Calculated properties

Electrons in DyCu4In (F-43m) was studied in r2SCAN + SOC (remark: The undoped crystal's own electrons and holes change the coefficient by 10 μV/K or more up to 10²⁰ per cm³ at 300 K, up to 10²⁰ at 600 K and up to 10²⁰ at 900 K, and the second set's often at heavier doping and lower temperature too. Those values, of which some even have their sign reversed, hang on the overlap, and on giving electrons and holes the same relaxation time. r2SCAN can close a real gap. In the DFT code and without spin-orbit coupling, HSE06 gives these bands no gap), where its thermoelectric power at 600 K and a carrier density of 1e+18 cm⁻³ equals 13 uV/K, its thermoelectric power at 600 K and a carrier density of 1e+19 cm⁻³ equals 10 uV/K, its thermoelectric power at 600 K and a carrier density of 1e+20 cm⁻³ equals -15 uV/K and its thermoelectric power at 600 K and a carrier density of 1e+21 cm⁻³ equals -53 uV/K. Within r2SCAN+U and HSE06, Co$_2$HO$_5$P (Pnnm, no. 58) is found to have a ν of the strongest IR band of 997 cm-1, a band strength A of the most intense IR absorption of 1095 km/mol, a total infrared absorption intensity of 5273 km/mol and a highest polar longitudinal optical phonon frequency of 3766 cm-1.